Computed values

ordered GaAs₀.₈₇₅P₀.₁₂₅ in F4̄3m
functional: HSE06
calculated E_gap: 1.4 eV

Rb2Cd2Si2O7 in C2/c
functional: HSE06
calculated E_gap: 4.3 eV